Relaxed structures from a DFT study of interstitial B at the coincidence interface of Al-terminated θ-CuAl2(001) with Ta-terminated WC-type TaN(0001)

They can include metastable forms and reference structures, such as a clean host or a free molecule. Learned potentials proposed many of the starting structures, and made any amorphous part.

A periodic cell (Al62BCu31N45Ta60), relaxed in r2SCAN with the first 48 atoms held:
199
Lattice="6.0007 6.0007 0 -12.0015 6.0007 0 -0.9272 -0.064 23.9931" pbc="T T T"
Cu -1.676 2.666 0.045
Cu 0.016 4.354 0.049
Al -8.408 5.082 0.227
Al -3.831 6.52 0.214
Al -1 6.489 0.239
Al 1.745 6.916 0.224
Al -7.107 9.763 0.186
Al -3.812 3.678 0.258
Al -6.543 7.135 0.324
Al -4.467 9.224 0.326
Al 0.644 2.031 0.43
Al 2.367 4.183 0.426
Al 4.484 6.301 0.42
Al -0.233 8.9 1.346
N -9.531 5.256 20.32
N -7.523 7.259 20.347
N -5.535 9.249 20.348
N -1.137 2.862 20.418
N -3.934 3.651 20.368
N -6.737 4.447 20.389
N 0.883 4.844 20.41
N -1.928 5.659 20.368
N -12.331 6.046 20.366
N -4.745 6.469 20.356
N 2.879 6.842 20.411
N 0.071 7.654 20.395
N -10.321 8.055 20.365
N -2.721 8.462 20.39
N -8.333 10.058 20.376
Ta -4.314 2.047 21.843
Ta -5.137 4.861 21.806
Ta -7.973 5.676 21.791
Ta -0.339 6.023 21.839
Ta -10.721 6.429 21.774
Ta -3.154 6.846 21.805
Ta -8.712 8.436 21.81
Ta -3.969 9.682 21.793
Ta -6.727 10.421 21.815
Ta -1.525 1.22 21.89
Ta 0.488 3.234 21.888
Ta -2.366 4.076 21.852
Ta 2.478 5.23 21.939
Ta -5.948 7.657 21.87
Ta -1.124 8.832 21.93
Cu -6.841 4.748 23.86
Cu -3.059 8.53 23.858
Cu -11.805 5.641 23.961
Cu -9.945 7.494 23.956
Cu -2.855 2.033 1.946
Cu -5.765 10.895 1.933
Cu 0.612 5.508 2.035
Cu -8.229 8.483 1.95
Cu -5.358 5.349 2.061
Cu -2.58 8.12 2.099
Al -1.361 4.024 2.393
Al -9.659 6.394 2.527
Al -0.539 1.237 2.948
Al 1.469 3.298 3.095
Al -4.559 3.235 3.335
Al -7.702 4.439 3.264
Al -3.268 6.08 3.286
Al -6.436 7.31 3.268
Al -4.474 9.249 3.284
Al -7.669 10.409 3.288
Al 2.511 6.218 3.372
Al -0.489 7.286 3.421
Cu -5.432 11.362 4.245
Cu -2.389 2.387 4.273
Cu -8.547 8.188 4.282
Cu -5.526 5.296 4.434
Cu 0.485 5.278 4.51
Cu -2.504 8.265 4.5
Al -3.38 4.389 5.419
Al -6.517 9.299 5.394
Al 4.514 6.353 5.485
Al -10.576 7.366 5.469
Al -6.466 3.229 5.591
Al 2.561 4.343 5.603
Al -7.603 6.128 5.628
Al -4.575 7.393 5.563
Al 1.496 7.362 5.561
Al -0.395 3.335 5.732
Al -3.521 10.248 5.729
Al -1.517 6.258 5.75
Cu -2.483 2.408 6.681
Cu -8.494 8.225 6.669
Cu -5.543 11.373 6.66
Cu -5.333 5.3 6.799
Cu -2.448 8.296 6.987
Cu 0.585 5.394 7.104
Cu -5.26 8.994 7.444
Al 2.761 6.269 7.845
Al -4.952 2.666 7.928
Al 1.499 3.103 7.875
Al -9.467 6.209 7.941
Al -7.551 10.219 7.917
Al -7.334 4.315 7.987
Al -3.02 4.637 8.024
Al -0.569 1.198 8.125
Al -6.706 7.063 8.17
Al -1.205 6.62 8.447
Cu -0.716 3.839 8.543
Al -3.999 7.142 8.485
Cu -3.468 9.69 8.938
Cu -2.653 2.373 9.013
B 0.944 6.656 8.999
Cu -5.464 11.073 8.999
Cu -8.621 8.285 9.114
Cu -5.241 4.962 9.152
Al 0.754 4.933 10.701
Al 1.627 2.065 10.8
Al -3.924 3.603 10.835
Al 3.645 4.073 10.79
Al -6.894 4.382 10.82
Al -9.596 5.304 10.836
Al 2.719 6.848 10.788
Al 0.016 7.563 10.832
Al -5.494 9.266 10.774
Al -0.398 0.13 10.901
Al -1.178 2.881 10.855
Al -1.976 5.627 10.884
Al -4.761 6.498 10.94
Al -7.483 7.183 10.874
Al -2.707 8.317 10.852
Ta -1.54 1.25 13.132
Ta -4.351 2.034 13.111
Ta 0.471 3.241 13.098
Ta -2.343 4.043 13.132
Ta -5.143 4.832 13.145
Ta 2.46 5.244 13.073
Ta -7.931 5.638 13.097
Ta -0.338 6.024 13.13
Ta -10.723 6.443 13.118
Ta -5.938 7.656 13.109
Ta -8.733 8.45 13.133
Ta -1.134 8.827 13.122
Ta -3.924 9.636 13.133
Ta -6.729 10.444 13.11
Ta -3.139 6.831 13.155
N -1.14 2.854 14.591
N -3.95 3.648 14.594
N -6.747 4.444 14.589
N 0.868 4.846 14.578
N -9.54 5.252 14.58
N -1.942 5.649 14.605
N -12.343 6.055 14.581
N -4.75 6.45 14.598
N 2.855 6.846 14.581
N -7.539 7.252 14.581
N 0.054 7.644 14.596
N -10.342 8.062 14.582
N -2.736 8.447 14.598
N -5.54 9.259 14.584
N -8.344 10.059 14.576
Ta -1.537 1.248 16.032
Ta -4.337 2.043 16.032
Ta 0.465 3.249 16.028
Ta -2.336 4.045 16.037
Ta -5.137 4.843 16.032
Ta 2.465 5.249 16.026
Ta -7.935 5.648 16.018
Ta -0.333 6.044 16.036
Ta -10.738 6.452 16.019
Ta -3.135 6.845 16.037
Ta -5.935 7.649 16.023
Ta -8.735 8.452 16.019
Ta -1.134 8.843 16.035
Ta -3.935 9.649 16.021
Ta -6.738 10.453 16.018
N -1.135 2.851 17.493
N -3.936 3.646 17.488
N -6.737 4.446 17.482
N 0.867 4.85 17.493
N -9.536 5.252 17.465
N -1.933 5.649 17.49
N -12.342 6.056 17.475
N -4.738 6.451 17.48
N 2.865 6.849 17.493
N -7.536 7.253 17.469
N 0.066 7.649 17.493
N -10.339 8.058 17.475
N -2.731 8.451 17.484
N -5.538 9.253 17.47
N -8.34 10.057 17.477
Ta -4.331 2.045 18.948
Ta -2.33 4.048 18.944
Ta -5.132 4.847 18.932
Ta -7.929 5.648 18.915
Ta -0.327 6.048 18.948
Ta -10.734 6.453 18.912
Ta -3.129 6.85 18.933
Ta -5.931 7.651 18.923
Ta -8.731 8.453 18.922
Ta -3.928 9.649 18.916
Ta -6.733 10.452 18.923
Ta -1.532 1.251 18.954
Ta 0.468 3.25 18.953
Ta 2.47 5.25 18.956
Ta -1.129 8.848 18.954

A periodic cell (Al62BCu31N45Ta60), relaxed in r2SCAN with the first 48 atoms held:
199
Lattice="6.0007 6.0007 0 -12.0015 6.0007 0 -0.9272 -0.064 23.9931" pbc="T T T"
Cu -1.676 2.666 0.045
Cu 0.016 4.354 0.049
Al -8.408 5.082 0.227
Al -3.831 6.52 0.214
Al -1 6.489 0.239
Al 1.745 6.916 0.224
Al -7.107 9.763 0.186
Al -3.812 3.678 0.258
Al -6.543 7.135 0.324
Al -4.467 9.224 0.326
Al 0.644 2.031 0.43
Al 2.367 4.183 0.426
Al 4.484 6.301 0.42
Al -0.233 8.9 1.346
N -9.531 5.256 20.32
N -7.523 7.259 20.347
N -5.535 9.249 20.348
N -1.137 2.862 20.418
N -3.934 3.651 20.368
N -6.737 4.447 20.389
N 0.883 4.844 20.41
N -1.928 5.659 20.368
N -12.331 6.046 20.366
N -4.745 6.469 20.356
N 2.879 6.842 20.411
N 0.071 7.654 20.395
N -10.321 8.055 20.365
N -2.721 8.462 20.39
N -8.333 10.058 20.376
Ta -4.314 2.047 21.843
Ta -5.137 4.861 21.806
Ta -7.973 5.676 21.791
Ta -0.339 6.023 21.839
Ta -10.721 6.429 21.774
Ta -3.154 6.846 21.805
Ta -8.712 8.436 21.81
Ta -3.969 9.682 21.793
Ta -6.727 10.421 21.815
Ta -1.525 1.22 21.89
Ta 0.488 3.234 21.888
Ta -2.366 4.076 21.852
Ta 2.478 5.23 21.939
Ta -5.948 7.657 21.87
Ta -1.124 8.832 21.93
Cu -6.841 4.748 23.86
Cu -3.059 8.53 23.858
Cu -11.805 5.641 23.961
Cu -9.945 7.494 23.956
Cu -5.771 10.898 1.938
Cu -2.852 2.037 1.964
Cu 0.632 5.514 2.025
Cu -8.226 8.481 1.956
Cu -5.342 5.37 2.054
Cu -2.578 8.102 2.102
Al -1.333 4.012 2.443
Al -9.667 6.391 2.518
Al -0.561 1.23 2.979
Al 1.488 3.263 3.069
Al -4.555 3.25 3.339
Al -7.682 4.443 3.256
Al -3.261 6.077 3.323
Al -6.415 7.34 3.272
Al -4.461 9.273 3.298
Al -7.673 10.415 3.298
Al 2.502 6.229 3.413
Al -0.485 7.295 3.432
Cu -2.437 2.353 4.32
Cu -8.528 8.21 4.305
Cu -5.44 11.38 4.258
Cu 0.451 5.233 4.443
Cu -5.513 5.322 4.424
Cu -2.502 8.28 4.507
Al -6.509 9.332 5.41
Al -3.398 4.369 5.458
Al -10.531 7.381 5.491
Al -6.445 3.251 5.573
Al 2.541 4.329 5.605
Al -7.619 6.175 5.601
Al 4.479 6.334 5.552
Al -4.575 7.422 5.601
Al -0.413 3.276 5.682
Al 1.449 7.319 5.656
Al -3.509 10.277 5.747
Al -1.538 6.242 5.756
Cu -2.49 2.393 6.716
Cu -8.497 8.311 6.745
Cu -5.502 11.445 6.658
Cu -5.331 5.283 6.785
Cu 0.549 5.31 6.919
Cu -2.427 8.318 6.977
Cu -5.29 9.088 7.494
Al -7.368 4.398 7.923
Al -7.539 10.411 7.86
Al -4.991 2.802 7.998
Al -9.434 6.374 8.042
Al -6.655 7.105 7.993
Al -0.421 1.419 8.059
Al 1.687 3.403 8.141
Al -2.994 4.746 8.05
Al 2.535 6.297 8.056
Al -0.947 6.723 8.397
Al -3.968 7.245 8.514
Cu -0.677 3.988 8.633
Cu -3.438 9.752 8.909
Cu -2.661 2.438 9.005
Cu -5.426 11.221 8.979
Cu -5.331 5.127 9.154
Cu -8.361 8.382 9.295
Al 3.512 4.386 10.634
Al -5.386 9.316 10.634
Al -7.26 6.776 10.675
Al 1.647 2.054 10.778
Al -3.947 3.643 10.805
Al -6.841 4.228 10.822
Al 0.783 4.821 10.763
Al -9.59 5.318 10.842
Al -1.878 5.622 10.804
Al 2.776 6.97 10.83
Al 0.024 7.598 10.831
Al -0.366 0.201 10.88
Al -1.158 2.881 10.855
Al -2.731 8.36 10.865
Al -4.574 6.428 10.96
B -7.308 8.791 11.361
Ta -1.544 1.238 13.125
Ta -4.357 2.053 13.117
Ta 0.48 3.233 13.103
Ta -2.336 4.046 13.115
Ta -5.138 4.834 13.145
Ta 2.436 5.265 13.1
Ta -7.936 5.59 13.098
Ta -0.334 6.032 13.135
Ta -10.724 6.435 13.119
Ta -5.958 7.657 13.054
Ta -8.728 8.441 13.118
Ta -1.135 8.816 13.134
Ta -3.925 9.627 13.125
Ta -6.746 10.414 13.067
Ta -3.121 6.831 13.157
N -1.145 2.85 14.584
N -3.947 3.649 14.593
N -6.748 4.441 14.594
N 0.862 4.843 14.588
N -9.545 5.246 14.581
N -1.933 5.647 14.604
N -12.351 6.046 14.567
N -4.745 6.448 14.581
N 2.849 6.852 14.589
N -7.54 7.248 14.555
N 0.056 7.644 14.603
N -10.355 8.051 14.582
N -2.739 8.445 14.604
N -5.555 9.25 14.556
N -8.35 10.052 14.561
Ta -1.54 1.246 16.028
Ta -4.337 2.044 16.037
Ta 0.461 3.246 16.029
Ta -2.335 4.043 16.034
Ta -5.137 4.844 16.029
Ta 2.463 5.245 16.029
Ta -7.938 5.646 16.015
Ta -0.334 6.043 16.041
Ta -10.743 6.446 16.014
Ta -3.136 6.844 16.036
Ta -5.939 7.645 16.005
Ta -8.741 8.447 16.012
Ta -1.136 8.843 16.041
Ta -3.94 9.645 16.016
Ta -6.743 10.449 16.006
N -1.137 2.849 17.492
N -3.936 3.647 17.488
N -6.738 4.447 17.481
N 0.866 4.847 17.495
N -9.539 5.249 17.462
N -1.934 5.648 17.49
N -12.344 6.051 17.47
N -4.741 6.452 17.475
N 2.864 6.848 17.494
N -7.537 7.252 17.461
N 0.065 7.649 17.496
N -10.341 8.055 17.471
N -2.735 8.45 17.483
N -5.542 9.25 17.461
N -8.341 10.053 17.471
Ta -4.331 2.045 18.949
Ta -2.33 4.047 18.944
Ta -5.133 4.847 18.931
Ta -7.931 5.648 18.913
Ta -0.327 6.048 18.949
Ta -10.735 6.451 18.91
Ta -3.13 6.85 18.932
Ta -5.933 7.651 18.919
Ta -8.732 8.452 18.919
Ta -3.931 9.648 18.914
Ta -6.734 10.45 18.919
Ta -1.532 1.25 18.953
Ta 0.468 3.249 18.953
Ta 2.47 5.248 18.956
Ta -1.13 8.849 18.955

A periodic cell (Al62BCu31N45Ta60), relaxed in r2SCAN with the first 48 atoms held:
199
Lattice="6.0007 6.0007 0 -12.0015 6.0007 0 -0.9272 -0.064 23.9931" pbc="T T T"
Cu -1.676 2.666 0.045
Cu 0.016 4.354 0.049
Al -8.408 5.082 0.227
Al -3.831 6.52 0.214
Al -1 6.489 0.239
Al 1.745 6.916 0.224
Al -7.107 9.763 0.186
Al -3.812 3.678 0.258
Al -6.543 7.135 0.324
Al -4.467 9.224 0.326
Al 0.644 2.031 0.43
Al 2.367 4.183 0.426
Al 4.484 6.301 0.42
Al -0.233 8.9 1.346
N -9.531 5.256 20.32
N -7.523 7.259 20.347
N -5.535 9.249 20.348
N -1.137 2.862 20.418
N -3.934 3.651 20.368
N -6.737 4.447 20.389
N 0.883 4.844 20.41
N -1.928 5.659 20.368
N -12.331 6.046 20.366
N -4.745 6.469 20.356
N 2.879 6.842 20.411
N 0.071 7.654 20.395
N -10.321 8.055 20.365
N -2.721 8.462 20.39
N -8.333 10.058 20.376
Ta -4.314 2.047 21.843
Ta -5.137 4.861 21.806
Ta -7.973 5.676 21.791
Ta -0.339 6.023 21.839
Ta -10.721 6.429 21.774
Ta -3.154 6.846 21.805
Ta -8.712 8.436 21.81
Ta -3.969 9.682 21.793
Ta -6.727 10.421 21.815
Ta -1.525 1.22 21.89
Ta 0.488 3.234 21.888
Ta -2.366 4.076 21.852
Ta 2.478 5.23 21.939
Ta -5.948 7.657 21.87
Ta -1.124 8.832 21.93
Cu -6.841 4.748 23.86
Cu -3.059 8.53 23.858
Cu -11.805 5.641 23.961
Cu -9.945 7.494 23.956
Cu -8.221 8.459 1.939
Cu -5.789 10.916 1.936
Cu -2.856 2.038 1.957
Cu 0.602 5.53 1.987
Cu -5.35 5.347 2.055
Cu -2.611 8.107 2.092
Al -1.344 4.002 2.472
Al -9.684 6.364 2.515
Al -0.571 1.221 3.003
Al 1.466 3.234 3.012
Al -4.597 3.217 3.336
Al -7.728 4.423 3.251
Al -3.301 6.071 3.317
Al -6.448 7.291 3.266
Al -4.513 9.232 3.282
Al -7.694 10.379 3.281
Al 2.474 6.191 3.356
Al -0.533 7.29 3.401
Cu -2.518 2.284 4.316
Cu 0.387 5.2 4.348
Cu -8.583 8.13 4.26
Cu -5.496 11.309 4.261
Cu -5.57 5.284 4.42
Cu -2.547 8.262 4.503
Al -3.46 4.32 5.444
Al -6.565 9.246 5.394
Al -0.485 3.175 5.481
Al 2.473 4.228 5.495
Al 4.386 6.25 5.542
Al -10.601 7.295 5.454
Al -6.511 3.236 5.569
Al -7.646 6.113 5.621
Al 1.399 7.301 5.592
Al -4.607 7.365 5.588
Al -1.634 6.223 5.685
Al -3.57 10.227 5.749
Cu -2.538 2.349 6.711
Cu 0.425 5.229 6.727
Cu -8.583 8.21 6.668
Cu -5.603 11.354 6.67
Cu -5.383 5.253 6.795
Cu -2.44 8.266 6.991
Cu -5.298 8.989 7.436
Al -7.646 10.238 7.849
Al 1.468 3.146 7.941
Al -5.112 2.743 7.998
Al -7.41 4.357 7.972
Al -9.55 6.212 7.97
Al 2.436 6.158 8.041
Al -0.65 1.129 8.149
Al -3.097 4.648 8.063
Al -6.736 7.08 8.133
Cu -0.873 3.675 8.337
Al -0.99 6.613 8.407
Al -3.994 7.165 8.503
B 0.646 5.075 8.712
Cu -3.506 9.68 8.93
Cu -2.802 2.296 9.004
Cu -5.557 11.005 9.009
Cu -8.633 8.273 9.118
Cu -5.309 5.049 9.156
Al 1.648 2.041 10.829
Al -1.166 2.835 10.817
Al -3.941 3.612 10.802
Al -6.903 4.395 10.833
Al 0.853 4.851 10.797
Al -9.599 5.289 10.842
Al -0.017 7.639 10.818
Al -5.483 9.258 10.812
Al -8.295 10.062 10.8
Al -0.356 0.128 10.93
Al -1.955 5.678 10.856
Al 2.878 6.852 10.872
Al -7.471 7.174 10.867
Al -2.737 8.379 10.882
Al -4.748 6.51 10.952
Ta -1.528 1.247 13.147
Ta -4.348 2.038 13.104
Ta 0.479 3.243 13.086
Ta -2.328 4.045 13.102
Ta -5.136 4.834 13.139
Ta 2.477 5.239 13.089
Ta -7.927 5.641 13.108
Ta -0.327 6.035 13.12
Ta -10.714 6.442 13.131
Ta -5.933 7.656 13.119
Ta -8.72 8.448 13.144
Ta -1.132 8.837 13.131
Ta -3.922 9.64 13.149
Ta -6.719 10.443 13.132
Ta -3.128 6.834 13.156
N -1.134 2.858 14.586
N -3.938 3.647 14.584
N -6.74 4.449 14.593
N 0.874 4.846 14.577
N -9.532 5.254 14.593
N -1.932 5.651 14.595
N -12.334 6.055 14.595
N -4.742 6.45 14.599
N 2.861 6.85 14.585
N -7.533 7.253 14.59
N 0.059 7.648 14.593
N -10.338 8.063 14.586
N -2.731 8.449 14.604
N -5.536 9.258 14.597
N -8.338 10.06 14.587
Ta -1.533 1.251 16.035
Ta -4.331 2.045 16.03
Ta 0.469 3.252 16.028
Ta -2.33 4.046 16.029
Ta -5.13 4.844 16.03
Ta 2.469 5.251 16.03
Ta -7.93 5.649 16.025
Ta -0.328 6.045 16.033
Ta -10.733 6.454 16.026
Ta -3.129 6.845 16.037
Ta -5.93 7.648 16.028
Ta -8.732 8.453 16.025
Ta -1.128 8.845 16.037
Ta -3.929 9.649 16.029
Ta -6.733 10.454 16.028
N -1.133 2.853 17.493
N -3.932 3.647 17.486
N -6.732 4.447 17.483
N 0.869 4.851 17.493
N -9.533 5.253 17.47
N -1.929 5.649 17.488
N -12.339 6.057 17.48
N -4.734 6.451 17.481
N 2.868 6.851 17.495
N -7.532 7.254 17.473
N 0.07 7.649 17.492
N -10.337 8.06 17.478
N -2.727 8.451 17.486
N -5.534 9.253 17.476
N -8.338 10.059 17.482
Ta -4.329 2.046 18.947
Ta -2.328 4.048 18.942
Ta -5.13 4.847 18.931
Ta -7.927 5.648 18.917
Ta -0.325 6.049 18.947
Ta -10.732 6.454 18.915
Ta -3.126 6.85 18.933
Ta -5.929 7.651 18.926
Ta -8.73 8.454 18.925
Ta -3.926 9.649 18.919
Ta -6.732 10.452 18.927
Ta -1.53 1.252 18.956
Ta 0.47 3.251 18.953
Ta 2.471 5.251 18.957
Ta -1.126 8.848 18.954

A slab (Al62BCu31N45Ta60), relaxed in r2SCAN with the first 48 atoms held:
199
Lattice="6.0007 6.0007 0 -12.0015 6.0007 0 0 0 35.52" pbc="T T F"
N 1.68 2.054 13.746
N -9.531 5.256 13.701
N -1.928 5.659 13.749
N 5.671 6.046 13.747
N -4.745 6.469 13.737
N -7.523 7.259 13.728
N -5.535 9.249 13.729
N -1.137 2.862 13.8
N -3.934 3.651 13.75
N 3.668 4.057 13.757
N -6.737 4.447 13.77
N 0.883 4.844 13.791
N 2.879 6.842 13.792
N 0.071 7.654 13.776
N -2.721 8.462 13.771
Ta -2.366 4.076 15.233
Ta -5.137 4.861 15.187
Ta -7.973 5.676 15.172
Ta -0.339 6.023 15.22
Ta -10.721 6.429 15.155
Ta -3.154 6.846 15.186
Ta 1.687 8.048 15.224
Ta -8.712 8.436 15.191
Ta -3.969 9.682 15.174
Ta -6.727 10.421 15.196
Ta -1.525 1.22 15.271
Ta 0.488 3.234 15.269
Ta 2.478 5.23 15.32
Ta -5.948 7.657 15.251
Ta -1.124 8.832 15.311
Cu -6.841 4.748 17.242
Cu -3.059 8.53 17.239
Cu -9.945 7.494 17.337
Cu -5.804 11.642 17.342
Cu -2.603 2.602 17.419
Cu -0.912 4.29 17.423
Al -4.739 3.614 17.632
Al -9.335 5.018 17.601
Al -1.927 6.425 17.613
Al -4.758 6.456 17.589
Al 0.818 6.852 17.598
Al -8.035 9.699 17.561
Al -7.471 7.071 17.698
Al -5.394 9.16 17.7
Al -0.283 1.967 17.804
Al 1.44 4.119 17.8
Al 3.557 6.237 17.795
Al -1.16 8.836 18.72
B -1.487 7.211 5.13
Ta -1.534 1.256 6.52
Ta 0.471 3.248 6.519
Ta -2.336 4.024 6.51
Ta -5.131 4.854 6.516
Ta 2.476 5.253 6.52
Ta -7.928 5.659 6.505
Ta -0.29 6.014 6.502
Ta -10.737 6.462 6.504
Ta -3.166 6.845 6.48
Ta -5.936 7.652 6.505
Ta 1.699 8.059 6.511
Ta -8.734 8.457 6.5
Ta -1.121 8.889 6.481
Ta -3.961 9.684 6.496
Ta -6.739 10.46 6.505
N 1.666 2.057 7.981
N -1.131 2.851 7.991
N -3.927 3.65 7.982
N 3.667 4.058 7.982
N -6.731 4.477 7.978
N 0.889 4.834 7.995
N -9.539 5.262 7.973
N -1.93 5.65 7.966
N 5.665 6.059 7.982
N -4.755 6.453 7.978
N 2.872 6.854 7.992
N -7.536 7.259 7.975
N 0.073 7.654 7.968
N -2.735 8.459 7.958
N -5.54 9.262 7.973
Ta -1.528 1.25 9.423
Ta 0.473 3.249 9.421
Ta -2.325 4.052 9.415
Ta -5.126 4.848 9.41
Ta 2.475 5.251 9.423
Ta -7.929 5.651 9.4
Ta -0.327 6.051 9.41
Ta -10.73 6.452 9.402
Ta -3.125 6.851 9.398
Ta -5.928 7.653 9.401
Ta 1.671 8.048 9.416
Ta -8.728 8.451 9.403
Ta -1.126 8.849 9.402
Ta -3.925 9.649 9.395
Ta -6.729 10.453 9.405
N -9.531 5.252 10.847
N 1.668 2.058 10.86
N -1.131 2.854 10.88
N -3.929 3.65 10.868
N 3.667 4.057 10.864
N -6.73 4.448 10.858
N 0.871 4.854 10.879
N -1.928 5.655 10.865
N 5.666 6.056 10.862
N -4.729 6.454 10.855
N 2.87 6.854 10.882
N -7.53 7.255 10.851
N 0.069 7.653 10.87
N -2.725 8.452 10.856
N -5.531 9.254 10.852
Ta -1.529 1.252 12.339
Ta 0.471 3.252 12.338
Ta -2.327 4.05 12.325
Ta -5.129 4.849 12.311
Ta 2.472 5.251 12.341
Ta -7.926 5.648 12.296
Ta -0.325 6.051 12.327
Ta -10.73 6.453 12.295
Ta -3.125 6.853 12.308
Ta -5.927 7.651 12.304
Ta 1.672 8.048 12.329
Ta -8.728 8.453 12.306
Ta -1.126 8.85 12.33
Ta -3.925 9.649 12.295
Ta -6.73 10.452 12.307
Cu -3.775 1.975 19.35
Cu -9.138 8.395 19.315
Cu -6.73 10.84 19.3
Cu -0.326 5.45 19.369
Cu -6.33 5.25 19.454
Cu -3.55 7.996 19.46
Al -2.288 3.95 19.863
Al -10.62 6.297 19.883
Al -1.507 1.152 20.372
Al 0.53 3.178 20.394
Al -5.465 9.15 20.634
Al -2.681 10.323 20.624
Al -5.532 3.126 20.729
Al 3.385 4.301 20.679
Al -4.254 5.952 20.675
Al 1.531 6.127 20.741
Al -7.388 7.195 20.661
Al -1.469 7.208 20.773
Cu -9.51 8.087 21.629
Cu -6.419 11.229 21.623
Cu -3.461 2.194 21.726
Cu -0.547 5.128 21.749
Cu -6.511 5.162 21.831
Cu -3.514 8.155 21.858
Al 0.435 1.268 22.755
Al -7.437 9.155 22.83
Al -1.462 3.151 22.94
Al -4.395 4.234 22.854
Al 1.534 4.178 22.882
Al 3.473 6.15 22.883
Al -8.573 6.062 22.959
Al -2.545 6.115 23.014
Al -5.556 7.219 23.009
Al 0.43 7.178 23.022
Al -1.511 9.099 22.997
Al -4.495 10.152 23.065
Cu -9.463 8.166 24.043
Cu -6.521 11.252 24.038
Cu -3.54 2.232 24.117
Cu -6.393 5.058 24.217
Cu -0.475 5.159 24.245
Cu -3.567 8.158 24.358
Cu -5.967 8.98 24.914
Al -10.501 6.215 25.077
Al -1.461 1.195 25.234
Al 0.567 3.067 25.162
Al 3.608 4.111 25.266
Al 1.65 5.989 25.32
Al -7.56 7.045 25.299
Al -2.544 10.268 25.311
Al -4.235 4.453 25.516
Al -0.137 8.523 25.477
Cu -1.933 3.655 25.572
Al -2.158 6.536 25.609
Al -4.938 7.021 26.205
Cu -3.666 2.077 26.479
Cu -6.421 5.043 26.605
Cu -6.27 11.208 26.554
Cu -9.389 7.948 26.694
Cu -4.369 9.366 26.82
Al -0.416 4.901 27.026
Al -6.925 9.003 27.359
Al 0.21 1.712 27.48
Al 2.033 4.108 27.507
Al 3.816 6.147 27.649
Al -10.09 5.649 27.672
Al -2.979 5.279 27.91
Al -1.166 7.353 28.018
Al -2.093 9.874 28
Al -5.136 3.328 28.086
Al -7.719 6.641 28.125
Al 1.302 6.619 28.128
Al -2.047 2.868 28.167
Al -3.741 7.772 28.6
Al -5.456 5.766 28.985
